First-principles data

We ran HSE12s on the (10-10) surface of Hf2CuZn6 [P-3m1] (9.2 Å film) and found that its density of states within about 0.2 eV of the Fermi level is 0.472 states/eV per atom.
When ScBN$_{2}$ [P3m1, #156] is calculated with MACE-MPA-0 (machine-learned potential), the volume is 10 Å³ per atom.